Computed values

## amorphous B75N15Si10 at 2.356 g/cm³
r2SCAN+rVV10 results
remark: a learned potential made the glass
modulus of elasticity: 271 GPa
mean coordination number (MCN): 4.87
average bond distance: 1.781 Å
energy of formation from the elements: -0.0273 eV atom⁻¹
mean normal stress (positive in compression): -5.1 GPa

## Sn-In-Ge-Ga-O glass (cation ratio Sn:In:Ge:Ga = 42:27:25:6)
r2SCAN+rVV10 results
remark: a learned potential made the glass
density ρ: 6.112 g/cm^3
modulus of elasticity: 115 GPa
average number of nearest neighbors per cation: 5.50
average bond distance: 2.039 Å
energy of formation from the elements: -1.76 eV atom⁻¹

## Al-La-Ta-O glass (cation ratio Al:La:Ta = 51:34:15)
r2SCAN with HSE06's shift results
remark: a learned potential made the glass
calculated band gap energy by the Tauc method: 5.40 eV
n at 633 nm: 1.886

## IGTO glass (Sn:Ga:In = 71:15:14)
r2SCAN with HSE06's shift results
remark: a learned potential made the glass
calculated band gap energy by the Tauc method: 2.29 eV
n at 633 nm: 2.066

## amorphous Nb62Ti20Al11Si7 oxide
r2SCAN+rVV10 results
remark: a learned potential made the glass
density ρ: 4.119 g/cm^3
modulus of elasticity: 85.7 GPa
average number of nearest neighbors per cation: 5.34
average bond distance: 1.923 Å
energy of formation from the elements: -2.95 eV atom⁻¹

## amorphous Ti60Zr28Mg12 oxide
r2SCAN+rVV10 results
remark: a learned potential made the glass
density ρ: 4.377 g/cm^3
modulus of elasticity: 131 GPa
average number of nearest neighbors per cation: 5.98
average bond distance: 2.018 Å
energy of formation from the elements: -3.38 eV atom⁻¹

## SiB$_{0.259}$C$_{0.241}$N$_{0.224}$ glass (2.537 g/cc)
r2SCAN with HSE06's shift results
remark: a learned potential made the glass; this method failed a lab check: refractive index
n at 633 nm: 3.666

## amorphous HfO2-GeO2 (molar ratio 93:7)
r2SCAN with HSE06's shift results
remark: a learned potential made the glass
calculated band gap energy by the Tauc method: 5.45 eV
n at 633 nm: 2.065

## Al-Hf-Y-O glass (cation ratio Al:Hf:Y = 49:36:15)
r2SCAN+rVV10 results
remark: a learned potential made the glass
density ρ: 6.057 g/cm^3
modulus of elasticity: 139 GPa
average number of nearest neighbors per cation: 5.43
average bond distance: 2.020 Å
energy of formation from the elements: -3.51 eV atom⁻¹

## germanium-selenium glass (13 at.% Ge and 87 at.% Se)
r2SCAN meta-GGA results
remark: a learned potential made the glass
ε(0): 7.64

## gallium-antimony-selenium glass (24 at.% Ga, 18 at.% Sb and 58 at.% Se)
r2SCAN meta-GGA results
remark: a learned potential made the glass
ε(0): 17.2

## In-Ga-Zn-W-O glass (cation ratio In:Ga:Zn:W = 33:29:21:17)
r2SCAN+rVV10 results
remark: a learned potential made the glass
density ρ: 6.218 g/cm^3
modulus of elasticity: 83.2 GPa
average number of nearest neighbors per cation: 4.96
average bond distance: 1.993 Å
energy of formation from the elements: -1.92 eV atom⁻¹

## Zr$_{24.3}$La$_{13.7}$O$_{47.7}$N$_{14.3}$ glass
r2SCAN meta-GGA results
remark: a learned potential made the glass
ε(0): 27.3

## amorphous Ge20Te45Se35
r2SCAN with HSE06's shift results
remark: a learned potential made the glass
n at 1550 nm: 3.344

## amorphous Al77Zr16Hf7 oxide
r2SCAN with HSE06's shift results
remark: a learned potential made the glass
calculated band gap energy by the Tauc method: 5.63 eV
n at 633 nm: 1.811

## Ti-Nb-Si-Ta-O glass (cation ratio Ti:Nb:Si:Ta = 33:31:30:6)
r2SCAN with HSE06's shift results
remark: a learned potential made the glass
calculated band gap energy by the Tauc method: 4.46 eV
n at 633 nm: 1.968

## Ta-Y-Ti-O glass (cation ratio Ta:Y:Ti = 59:35:6)
r2SCAN with HSE06's shift results
remark: a learned potential made the glass
calculated band gap energy by the Tauc method: 4.70 eV
n at 633 nm: 2.093

## arsenic-antimony-selenium-sulfur glass (17 at.% As, 23 at.% Sb, 21.6 at.% Se and 38.4 at.% S)
a learned potential results
density ρ: 4.068 g/cm^3
atomic number density: 34.94 atoms/nm³
average CN: 2.467

## La$_{12.9}$Y$_{12}$Zr$_{9.9}$Sr$_{8.2}$O$_{40.5}$N$_{16.5}$ glass
r2SCAN with HSE06's shift results
remark: a learned potential made the glass
calculated band gap energy by the Tauc method: 3.25 eV
n at 633 nm: 2.233

## Hf$_{20.1}$Y$_{20.1}$O$_{38.9}$N$_{20.9}$ glass
r2SCAN with HSE06's shift results
remark: a learned potential made the glass
calculated band gap energy by the Tauc method: 3.45 eV
n at 633 nm: 2.279

## germanium-silicon-phosphorus-tellurium glass (25 at.% Ge, 27 at.% Si, 11 at.% P and 37 at.% Te)
r2SCAN+rVV10 results
remark: a learned potential made the glass
density ρ: 4.472 g/cm^3
modulus of elasticity: 35.0 GPa
mean coordination number (MCN): 3.15
average bond distance: 2.512 Å
energy of formation from the elements: 0.0717 eV atom⁻¹

## GeAs$_5$Se$_4$ glass
r2SCAN+rVV10 results
remark: a learned potential made the glass
density ρ: 4.504 g/cm^3
modulus of elasticity: 19.0 GPa
mean coordination number (MCN): 2.71
average bond distance: 2.445 Å
energy of formation from the elements: -0.0237 eV atom⁻¹

## germanium-tellurium-selenium-sulfur glass (28 at.% Ge, 22 at.% Te, 7 at.% Se and 43 at.% S)
r2SCAN meta-GGA results
remark: a learned potential made the glass
ε(0): 9.07

## Hf$_{21.7}$La$_{17.1}$O$_{45.3}$N$_{15.9}$ glass
r2SCAN meta-GGA results
remark: a learned potential made the glass
ε(0): 22.9

## germanium-antimony-selenium glass (9 at.% Ge, 10 at.% Sb and 81 at.% Se)
r2SCAN with HSE06's shift results
remark: a learned potential made the glass; this method failed a lab check: Tauc gap, between like materials
calculated band gap energy by the Tauc method: 1.48 eV

## Zn-Hf-Ga-O glass (cation ratio Zn:Hf:Ga = 65:30:5)
r2SCAN+rVV10 results
remark: a learned potential made the glass
density ρ: 7.085 g/cm^3
modulus of elasticity: 107 GPa
average number of nearest neighbors per cation: 4.83
average bond distance: 2.028 Å
energy of formation from the elements: -2.40 eV atom⁻¹

## Hf-Al-Zr-O glass (cation ratio Hf:Al:Zr = 53:27:20)
r2SCAN with HSE06's shift results
remark: a learned potential made the glass
calculated band gap energy by the Tauc method: 5.39 eV
n at 633 nm: 2.030

## Hf-Zr-Al-O glass (cation ratio Hf:Zr:Al = 54:33:13)
r2SCAN meta-GGA results
remark: a learned potential made the glass
ε(0): 19.4

## Ta-Ti-Hf-O glass (cation ratio Ta:Ti:Hf = 50:27:23)
r2SCAN with HSE06's shift results
remark: a learned potential made the glass
calculated band gap energy by the Tauc method: 4.34 eV
n at 633 nm: 2.192

## Si$_{29.9}$Mg$_{6.6}$O$_{57.8}$N$_{5.7}$ glass
r2SCAN meta-GGA results
remark: a learned potential made the glass
form. energy: -2.719 eV atom⁻¹

## SiC$_{0.639}$ glass (2.537 g/cc)
r2SCAN meta-GGA results
remark: a learned potential made the glass
ε(0): 14.6

## Ga-Mg-Zn-Sn-O glass (cation ratio Ga:Mg:Zn:Sn = 43:22:22:13)
r2SCAN+rVV10 results
remark: a learned potential made the glass
density ρ: 5.164 g/cm^3
modulus of elasticity: 114 GPa
average number of nearest neighbors per cation: 4.78
average bond distance: 1.973 Å
energy of formation from the elements: -2.06 eV atom⁻¹